First-principles data

LiYCu2P2 [P-3m1, trigonal] (r²SCAN geometry) was studied in PBEsol + Boltzmann transport with a constant mean free path (remark: not checked against measurements), where its [ρ(B) − ρ(0)]/ρ(0) (orbital, B ⊥ J, mean of three axes, Bλ = 100 T nm) equals 2.3 %, its [ρ(B) − ρ(0)]/ρ(0) (orbital, B ⊥ J, mean of three axes, Bλ = 1000 T nm) equals 89 %, its longitudinal orbital MR (three-axis average, field × mean free path = 100 T nm) equals 0.95 % and its longitudinal orbital MR (three-axis average, field × mean free path = 1000 T nm) equals 27 %.
LuNi2Si2 [I4/mmm, tetragonal] (r²SCAN geometry) was studied in PBEsol + Boltzmann transport with a constant mean free path (remark: not checked against measurements), where its [ρ(B) − ρ(0)]/ρ(0) (orbital, B ⊥ J, mean of three axes, Bλ = 100 T nm) equals 0.82 %, its [ρ(B) − ρ(0)]/ρ(0) (orbital, B ⊥ J, mean of three axes, Bλ = 1000 T nm) equals 24 %, its longitudinal orbital MR (three-axis average, field × mean free path = 100 T nm) equals 0.42 % and its longitudinal orbital MR (three-axis average, field × mean free path = 1000 T nm) equals 11 %.
LiPd2Tl [I4/mmm, tetragonal] (r²SCAN geometry) was studied in LAK + Boltzmann transport with a constant mean free path (remark: not checked against measurements), where its [ρ(B) − ρ(0)]/ρ(0) (orbital, B ⊥ J, mean of three axes, Bλ = 100 T nm) equals 0.65 %, its [ρ(B) − ρ(0)]/ρ(0) (orbital, B ⊥ J, mean of three axes, Bλ = 1000 T nm) equals 22 %, its longitudinal orbital MR (three-axis average, field × mean free path = 100 T nm) equals 0.37 % and its longitudinal orbital MR (three-axis average, field × mean free path = 1000 T nm) equals 10 %.
LaNiPO [P4/nmm, tetragonal] (r²SCAN geometry) was studied in r2SCAN + Boltzmann transport with a constant mean free path (remark: not checked against measurements), where its [ρ(B) − ρ(0)]/ρ(0) (orbital, B ⊥ J, mean of three axes, Bλ = 100 T nm) equals 0.33 %, its [ρ(B) − ρ(0)]/ρ(0) (orbital, B ⊥ J, mean of three axes, Bλ = 1000 T nm) equals 26 %, its longitudinal orbital MR (three-axis average, field × mean free path = 100 T nm) equals 0.15 % and its longitudinal orbital MR (three-axis average, field × mean free path = 1000 T nm) equals 8.2 %.